Q: What does r2SCAN+rVV10 give for a neutral Pt-on-Al antisite in Ba2CaPt7Al2 (R-3m) (48-atom cell)?
A: The density of states within about 0.4 eV of the Fermi level is 0.390 states/eV per atom.

Q: What does r²SCAN give for Sr4IrRuO8 (Cmmm)?
A: The formation energy is -2.28 eV per atom.

Q: What does LDA give for the (001) surface of CaInF6 (Fm-3m) (12.9 Å film) (remark: doubtful)?
A: The work function is 9.65 eV.

Task: estimate the GGA-PBEsol result for Cu substituting for Fe in hcp Fe (P63/mmc) (1 in 36) (remark: doubtful: the cells may be in different spin or electronic states, so their differences needn't come from the stated change).
Answer: net spin moment of the cell 2.283 μB